Compound  Symmetry  Case  Method  Remark  Result
full-Heusler FeCo$_{2}$Ga  -  -  r2SCAN+rVV10  -  near-Fermi-level density of states (DOS, window half-width ≈ 0.4 eV) 0.447 states/eV per atom; spin polarisation near the Fermi level -18.64 %; highest spin moment of any atom 2.954 μB
PtSiSb  Pbca, #61  point defect V$_{\mathrm{Si}}^{×}$, 24-atom cell, from the pure elements  AM05  doubtful: it includes the strain energy of another functional's geometry  E$_{f}$ 2.42 eV